Computed values

SnIBr<sub>2</sub> (C2/m), biaxial ε<sub>∥</sub> = -2%, (001) plane | r2SCAN+D3(BJ) | strain energy 2.327 meV/atom | half-trace of the in-plane stress tensor (compression negative) -0.433 GPa
stannite Cu<sub>2</sub>ZnSiTe<sub>4</sub>, biaxial ε<sub>∥</sub> = +3%, (110) plane | PBEsol | strain energy 14.95 meV/atom | half-trace of the in-plane stress tensor (compression negative) 3.047 GPa
InSb<sub>3</sub>S<sub>2</sub>Te<sub>4</sub> (Pm), biaxial ε<sub>∥</sub> = -2%, (001) plane | r2SCAN+D3(BJ) | strain energy 5.871 meV/atom | half-trace of the in-plane stress tensor (compression negative) -1.611 GPa
SrNiO<sub>3</sub> (P6<sub>3</sub>mc), biaxial ε<sub>∥</sub> = -2.25%, (11-20) plane | r²SCAN | strain energy 8.520 meV/atom | half-trace of the in-plane stress tensor (compression negative) -5.040 GPa
rock salt ScSe, biaxial ε<sub>∥</sub> = -1.5%, (111) plane | SevenNet-0 (machine-learned potential) | strain energy 1.972 meV/atom | half-trace of the in-plane stress tensor (compression negative) -1.013 GPa
beta-InSe, biaxial ε<sub>∥</sub> = +1%, (0001) plane | r2SCAN+D3(BJ) | strain energy 1.473 meV/atom | half-trace of the in-plane stress tensor (compression negative) 0.815 GPa
D1a WNi<sub>4</sub>, +1.2% axial strain in the [110] direction | PET-OMat-S (machine-learned potential) | strain energy 0.938 meV/atom | tension-positive uniaxial stress 2.199 GPa
eta-AuSn<sub>4</sub> (Ccce), (001) biaxial strain, ε<sub>∥</sub> = +2%, ε<sub>⊥</sub> = 0 | PET-MAD-S 1.6 (machine-learned potential) | strain energy 7.470 meV/atom | half-trace of the in-plane stress tensor (compression negative) 2.238 GPa
L11 PtCu (R-3m), -1% uniaxial strain along [11-20] | EAM (force field) | strain energy 0.563 meV/atom | tension-positive uniaxial stress -1.428 GPa
LaPd<sub>2</sub>Al<sub>2</sub> (P4/nmm), (001) biaxial strain, ε<sub>∥</sub> = +1.5%, ε<sub>⊥</sub> = 0 | PET-OMAD-S (machine-learned potential) | strain energy 5.176 meV/atom | half-trace of the in-plane stress tensor (compression negative) 2.768 GPa
Cd3Hg2ZnTe6 (P3m1), +0.8% biaxial strain in the (0001) plane | PET-OMat-S+D3(BJ) (machine-learned potential) | strain energy 0.887 meV/atom | half-trace of the in-plane stress tensor (compression negative) 0.527 GPa
Fe<sub>5</sub>Co<sub>2</sub>Pd (I-4m2), (001) biaxial strain, ε<sub>∥</sub> = +1.5%, ε<sub>⊥</sub> = 0 | SevenNet-0 (machine-learned potential) (remark: doubtful: it relaxed to a cell whose proportions differ from the given one's by over 8%) | strain energy 5.752 meV/atom | half-trace of the in-plane stress tensor (compression negative) 5.095 GPa
spinel ZnGa<sub>2</sub>O<sub>4</sub>, +0.8% axial strain in the [001] direction | vdW-DF3-opt1 | strain energy 0.226 meV/atom | tension-positive uniaxial stress 1.111 GPa
Co<sub>2</sub>AuSn (P4/mmm), biaxial ε<sub>∥</sub> = +1%, (100) plane | PET-OMat-S (machine-learned potential) | strain energy 2.072 meV/atom | half-trace of the in-plane stress tensor (compression negative) 2.180 GPa
Pb3SnSe3Te (Amm2), -1% biaxial strain in the (001) plane | PBEsol | strain energy 1.887 meV/atom | half-trace of the in-plane stress tensor (compression negative) -1.036 GPa
ordered GaAs<sub>0.4</sub>Sb<sub>0.6</sub> (I-4m2), +0.8% axial strain in the [110] direction | r²SCAN | strain energy 0.339 meV/atom | tension-positive uniaxial stress 0.586 GPa
AgAlS<sub>2</sub> (P3m1), under uniaxial strain of +1% in the [11-20] direction, other dimensions fixed | PET-OMat-S (machine-learned potential) (remark: doubtful: this method may have relaxed the cell to another structure than the given one) | strain energy 0.101 meV/atom | tension-positive uniaxial stress 0.527 GPa
Ca5Bi2O2 (P4/mmm), +3.6% biaxial strain in the (001) plane | PET-MAD-S 1.6 (machine-learned potential) | strain energy 23.18 meV/atom | half-trace of the in-plane stress tensor (compression negative) 3.977 GPa
ordered Zr<sub>0.75</sub>Hf<sub>0.25</sub>O<sub>2</sub> (Pmm2), sheared by +1.5% between the [100] and [010] axes | r²SCAN | strain energy 1.406 meV/atom | shear stress τ 2.659 GPa
NbP<sub>2</sub> (C2/m), (001) biaxial strain, ε<sub>∥</sub> = +3%, ε<sub>⊥</sub> = 0 | PBEsol | strain energy 32.37 meV/atom | half-trace of the in-plane stress tensor (compression negative) 10.23 GPa
Ba2TlPCl2 (P-6m2), -2.25% uniaxial strain along [1-100] | PBEsol | strain energy 1.675 meV/atom | tension-positive uniaxial stress -0.639 GPa
InAl7N2P6 (Pmm2), +1.2% uniaxial strain along [010] | r²SCAN | strain energy 1.223 meV/atom | tension-positive uniaxial stress 1.819 GPa
ordered Na<sub>2</sub>Al<sub>0.5</sub>Ga<sub>0.5</sub>F<sub>5</sub> (C2/m), sheared by +3.6% between the [100] and [010] axes | PET-OMat-S (machine-learned potential) | strain energy 0.906 meV/atom | shear stress τ 0.613 GPa
MgCu<sub>5</sub>S<sub>5</sub>Se (P3m1), (0001) biaxial strain, ε<sub>∥</sub> = +1.5%, ε<sub>⊥</sub> = 0 | MACE-MPA-0 (machine-learned potential) | strain energy 4.124 meV/atom | half-trace of the in-plane stress tensor (compression negative) 2.222 GPa